Computed values

## clean (0001) surface of ruthenium, reaction TaCl5 → TaCl4* + Cl* at a full inhibitor layer of aniline (bound by aniline → C6H6N* + ½ H2; 1.9 per nm²), lateral cell area 1.57 nm², under 10 Pa of gas
transition-state theory on r²SCAN+rVV10 results
remark: not checked against measurements; a higher saddle may lie on the way; the inhibitors move aside, over an unknown barrier; the product can fall back, so it assumes a further step that takes 1 s; with estimated vibrations
log10(r_net / s⁻¹) per site at 250 °C, competing reactions neglected: 2.1
log10(r_net / s⁻¹) per site at 400 °C, competing reactions neglected: 1.8
log10(r_net / s⁻¹) per site at 550 °C, competing reactions neglected: 1.5

## the gas-phase dissociative electron attachment e⁻ + ZrCpCl3 → ZrCl3 + Cp⁻
PBE0-D3(BJ)//ωB97X-D3(BJ) results
remark: not checked against measurements
0 K thermochemical threshold energy: 2.44 eV

## LaCu2Si2 in I4/mmm, r2SCAN structure
r²SCAN with spin–orbit coupling results
specific Sharvin conductance, (001) plane: 0.505 ×10¹⁵ S/m²
specific Sharvin conductance, (100) plane: 0.480 ×10¹⁵ S/m²
specific Sharvin conductance, (110) plane: 0.453 ×10¹⁵ S/m²
specific Sharvin conductance, (101) plane: 0.488 ×10¹⁵ S/m²
specific Sharvin conductance, (111) plane: 0.464 ×10¹⁵ S/m²

## Si (silicon), point defect Pt(Si), minimum-energy configuration at every charge state
r²SCAN results
remark: the spin is unsure
minimum principal component of the elastic dipole tensor for q = 0 (positive = expansive): -5.4 eV
median of the three elastic dipole tensor eigenvalues for the defect with charge 0 (positive when the crystal tends to expand): -5.4 eV
highest principal component of the elastic dipole tensor, P_max (charge state 0, positive for expansion of the host): 7.7 eV

## HCO* dissociation to CH* + O* at the (211) surface of rhodium
r²SCAN+rVV10//rev-vdW-DF2 results
remark: the same calculation in rev-vdW-DF2 missed its lab check; the slab's lower magnetic state isn't used
activation energy from the adsorbed reactant: 0.75 eV

## the gas-phase ion-pair formation e⁻ + WCp2H2 → WCpH2⁺ + Cp⁻ + e⁻
r²SCAN-D4//ωB97X-D3(BJ) results
remark: not checked against measurements
0 K thermochemical threshold energy: 10.35 eV

## low-density amorphous structure of InGaZnO4 at 5.53 grams per cubic centimetre, O atom (neighbours Ga at 1.83 Å (which has 4 O), Zn at 1.96 Å (4 O), In at 2.06 Å (5 O)), defect-free, melt-quenched sample 4, broadened by 1 eV, energy scale aligned to the experimental peak of ZnO
r²SCAN with a full core hole results
remark: such values missed their lab check; a learned potential made the glass
O K-edge absorption threshold (taken at a cross-section of 0.25 Mb): 531.41 eV
intensity-weighted mean energy of the O K-edge absorption (528–548 eV): 538.53 eV
location of the 1st of 2 maxima in the O K-edge absorption cross-section: 534.5 eV
position of the 2nd of 2 oxygen K-edge absorption peaks: 540.6 eV

## the aqueous cleavage of the Ga-Sb bond of GaCl2(H2O)-SbH2 (a cluster model of GaSb) by acid hydrolysis with H3O⁺, 3 further explicit waters, etchant at 1 mol/L, hydrolysis
r²SCAN-D4/SMD//B3LYP-D4 results
remark: this method missed its lab check; includes the metal's uptake of water; the metal may hold too few waters
Gibbs free energy of the reactant complex relative to the separated reactants at 25 °C: 19.5 kJ/mol
Gibbs energy of the first transition state relative to the separated reactants (2 H transfers, 25 °C): 78.1 kJ/mol
G_INT − ΣG(isolated reactants) at 25 °C for the intact-bond intermediate with nothing new on the metal apart from water: 56.6 kJ/mol
ΔG(isolated reactants → transition state 2) for cleavage of the Ga–Sb bond at 25 °C: 74.5 kJ/mol
Gibbs energy ΔG of the post-reactive complex relative to the reactants at infinite separation (25 °C): 27.7 kJ/mol